{"formula": "AgGe₃SbTe₅", "sg": "R3m, no. 160", "xc": "r²SCAN+rVV10", "net magnetic moment [μB/atom]": 0.00}
{"formula": "NaIOF₂", "sg": "Cmc2₁, no. 36", "xc": "r2SCAN", "volume [Å³/atom]": 17.9}
{"formula": "NaCa₃Rh₃H₁₂", "sg": "R3̄m, no. 166", "xc": "r2SCAN", "largest atomic moment [μB]": 0.31, "magnetisation [T]": 0.00, "size of the spin polarisation at Fermi level [%]": 7, "lead of parallel spins over the best other order [meV per magnetic atom]": 16}
{"formula": "Ca2P2S6", "sg": "P21/c", "xc": "r2SCAN", "formation energy [eV/atom]": -1.25}
{"formula": "BC₂N", "sg": "P222₁, no. 17", "xc": "HSE06", "calculated band gap [eV]": 3.33, "experiment": "BC2N (phase not stated): band gap = 2.0 eV"}
{"formula": "SrHg₂F₄", "sg": "R3̄m, no. 166", "xc": "r2SCAN", "calculated band gap [eV]": 1.65}
{"formula": "MoSBr", "sg": "F4̄3m, no. 216", "xc": "the Wannier-Mott model (on r²SCAN's masses and permittivity)", "radius of the exciton by the Wannier-Mott model [Å]": 6.2, "binding energy of the exciton by the Wannier-Mott model [eV]": 0.154}
{"formula": "NaAu₂Bi", "sg": "P6/mmm, no. 191", "xc": "r²SCAN+rVV10", "formation energy [eV/atom]": 0.10}
{"formula": "RbMoO3F", "sg": "P21/m", "xc": "r2SCAN", "volume [Å³/atom]": 17.2}
{"formula": "Be(N₃)₂", "sg": "P4̄m2, no. 115", "xc": "r²SCAN+rVV10", "density [g/cm³]": 1.90, "cohesive energy [eV/atom]": 4.48}
{"formula": "O-phase Ti₂NbAl", "xc": "r²SCAN+rVV10", "volume [Å³/atom]": 16.6}
{"formula": "Li₅AgAs₂", "sg": "P4̄m2, no. 115", "xc": "a calculation of effective masses (r²SCAN on HSE06's structure, without spin-orbit coupling)", "mean hole mass [mₑ]": 0.33, "density-of-states mass of the electrons [mₑ]": 0.49, "electron mass in the lightest direction [mₑ]": 0.25, "electron mass in the heaviest direction [mₑ]": 0.39, "electrons' distance to the next band at their edge [eV]": 0.38, "density-of-states mass of the holes [mₑ]": 0.82}